Pt₅Cu (No. 123), (110)-oriented surface, 3.9 Å slab by DFT-PBEsol (remark: doubtful) => average DOS within approximately ±0.2 eV of the Fermi level 1.541 states/eV per atom
Pd₄Au₃Sn (No. 139) by HSE12s => average DOS within approximately ±0.2 eV of the Fermi level 0.285 states/eV per atom
LaRh₂SbAs (No. 129), (100)-oriented surface, 4.4 Å slab by MS1 => average DOS within approximately ±0.2 eV of the Fermi level 0.493 states/eV per atom
SrPd₂In (No. 194), (10-10)-oriented surface, 4.0 Å slab by HISS (remark: doubtful) => average DOS within approximately ±0.2 eV of the Fermi level 0.456 states/eV per atom
MgHf₂Ir₃ (No. 123), (110)-oriented surface, 8.9 Å slab by DFT (r2SCAN) (remark: doubtful) => average DOS within approximately ±0.2 eV of the Fermi level 0.468 states/eV per atom
Mg₄Ag₃Ge (No. 166), (11-20)-oriented surface, 11.6 Å slab by DFT (r2SCAN) => average DOS within approximately ±0.2 eV of the Fermi level 0.337 states/eV per atom
ScNbCo₂ (No. 123), (110)-oriented surface, 4.3 Å slab by DFT-PBEsol => average DOS within approximately ±0.2 eV of the Fermi level 0.872 states/eV per atom, maximum spin magnetic moment on a single atom 0.000 μB
ScCuGe (P-62m), (10-10) surface, 22.3 Å film by vdW-DF => average DOS within approximately ±0.2 eV of the Fermi level 0.219 states/eV per atom
MnPdAl2 (P4/mmm), (110) surface, 8.0 Å film by DFT (LDA) => average DOS within approximately ±0.2 eV of the Fermi level 0.604 states/eV per atom, spin polarization P close to the Fermi level -17.84 %, maximum spin magnetic moment on a single atom 2.631 μB
Fe2ZnAl (I-4m2), (100) surface, 7.2 Å film by DFT-PBEsol => average DOS within approximately ±0.2 eV of the Fermi level 0.737 states/eV per atom, spin polarization P close to the Fermi level -43.48 %, maximum spin magnetic moment on a single atom 2.501 μB
Sc₄RhGa₃ (No. 123), (110)-oriented surface, 7.0 Å slab by HSEsol => average DOS within approximately ±0.2 eV of the Fermi level 0.613 states/eV per atom
Co₄Zn (No. 87), (110)-oriented surface, 3.9 Å slab by DFT-PBEsol => average DOS within approximately ±0.2 eV of the Fermi level 1.235 states/eV per atom, spin polarization P close to the Fermi level -75.75 %, maximum spin magnetic moment on a single atom 1.823 μB